silicon (100) surface in the 2×1 reconstruction with one chlorine atom at each end of every dimer, etch step (*Si)2(*SiCl)Si• + CHF3(g) → (*Si)2(*SiCl)SiF + CHF2(g) (the dangling bond taking F from CHF3), simulation cell of 1.18 nm² by HSE06-D3(BJ)//r2SCAN+rVV10 with a ωB97M-V cluster correction (remark: not checked against measurements) => binding energy of the reactant to the surface (negative if bound) -0.15 eV, reaction energy ΔEr (free reactants → free products) -0.25 eV, ΔE_rxn from isolated reactants to adsorbed products (before desorption) -0.36 eV, desorption energy of the gas-phase product 0.11 eV
(101)-oriented α-cristobalite SiO2 with 4.9 single surface silanol groups per square nanometer, etch step (*O)3TiF + HF(g) → (*O)2TiF2···*OH (HF adding across the Ti-O back bond; Ti in place of the reacting Si atom), simulation cell of 1.63 nm² by RPBE//r2SCAN+rVV10 (remark: not checked against measurements) => binding energy of the reactant to the surface (negative if bound) 0.09 eV, E_rxn (product minus isolated reactants) -0.02 eV, energy change on forming the product from the separated reactants at the most favourable site identified -0.50 eV
β-Si3N4(0001) with 6.0 × 10¹⁴ NH2/cm² and 6.0 × 10¹⁴ NH/cm², etch step (*N)2(*NH)Ge(NH2) + HF(g) → (*N)2(*NH)GeF + NH3(g) (HF replacing NH2; Ge in place of the reacting Si atom), simulation cell of 1.50 nm² by HSE06-D3(BJ)//r2SCAN+rVV10 with a CCSD(T) cluster correction (remark: not checked against measurements) => binding energy of the reactant to the surface (negative if bound) -0.63 eV, reaction energy ΔEr (free reactants → free products) -0.52 eV, ΔE_rxn from isolated reactants to adsorbed products (before desorption) -0.84 eV, desorption energy of the gas-phase product 0.32 eV
(100)-oriented Si0.5Ge0.5 with a 2×1 surface whose dimer atoms each carry one H, etch step (*GeH)(*Si)2SiF + HF(g) → (*Si)2SiF2 + *GeH2 (HF breaking the Si-Ge dimer bond), Si site with initial bond lengths Si–F 1.62 Å, Si–Si 2.35 and 2.36 Å, Si–Ge 2.46 Å, cleavage of the 2.46 Å bond, 1.22 nm² surface cell by r2SCAN+rVV10 (remark: not checked against measurements; one random arrangement of the alloy) => binding energy of the reactant to the surface (negative if bound) -0.40 eV, E_rxn (product minus isolated reactants) -1.51 eV